Q: What does B3LYP-D4/C-PCM give for the third intermediate in the aqueous cleavage of the B-O bond of B(OH)F-OSi(OH)3 (a cluster model of borosilicate glass) by water (helped by H3PO4) (3 further explicit waters, etchant at 1 mol/L, associative path; at this point: adduct)?
A: The boron–oxygen separation along the bond to the leaving group is 1.577 Å.

Q: What does B3LYP-D4/C-PCM give for the intermediate in the aqueous cleavage of the B-O bond of B(OH)2-OSi(OH)3 (a cluster model of borosilicate glass) by F⁻ (6 further explicit waters, etchant at 1 mol/L, associative path; at this point: adduct)?
A: The boron–oxygen separation along the bond to the leaving group is 1.448 Å, the length of the new B-F bond is 1.483 Å and the angle subtended at the central atom by the added group and the leaving group is 108 degrees.

Q: What does B3LYP-D4/C-PCM give for the second transition state in the aqueous cleavage of the B-O bond of B(OH)2-OSi(OH)3 (a cluster model of borosilicate glass) by OH⁻ (6 further explicit waters, etchant at 1 mol/L, associative path; at this point: 2 H transfers)?
A: The boron–oxygen separation along the bond to the leaving group is 1.458 Å and the magnitude of the imaginary wavenumber is 501 cm-1.

Q: What does B3LYP-D4/C-PCM give for the second intermediate in the aqueous cleavage of the B-O bond of BF2-OSi(OH)3 (a cluster model of borosilicate glass) by H3PO4 with H3O⁺ (3 further explicit waters, etchant at 1 mol/L, its parts already together, associative path; at this point: adduct)?
A: The boron–oxygen separation along the bond to the leaving group is 1.554 Å.